DFT results

We ran DD-PBE0 on r2SCAN+rVV10 geometries on a (001)-oriented rock-salt SrO/BaO superlattice (period: 3 + 1 cation planes, stress: zero, space group: P4/mmm) (remark: not checked against measurements) and found that its calculated band-gap energy is 4.39 eV.
We ran PBE0-D3(BJ) on the gas-phase reaction AlH2(tBu) → AlH2 + tBu (remark: not checked against measurements) and found that its bond dissociation enthalpy at 298 K is 264.5 kJ/mol and its entropy change of the reaction at 298 K and 1 bar is 165 J/(mol K).
We ran HSE06-D3(BJ)//r2SCAN+rVV10 on the reaction Hf* + pyridine(g) → Hf(py)* (py = pyridine) at a top Hf atom (originally bonded to 6 F) on HfF4(100) slab (in-plane supercell area: 1.52 nm2) (remark: not checked against measurements) and found that its reaction energy of the ligand's uptake is -1.81 eV.
When an M-phase (P21/c) HfO2 (110) film with 8 layers of metal ions and vacuum on both sides (with 3 adsorbed NH3 per face in a 38 Å² surface unit cell) is calculated with one-shot HSE06 on r2SCAN+rVV10 orbitals and geometries (remark: not checked against measurements; some molecules are loosely bound and turn easily; sensitive to the arrangement of H), the change in ionization potential relative to the bare film (from the bulk VBM, averaged over both surfaces) is -0.71 eV.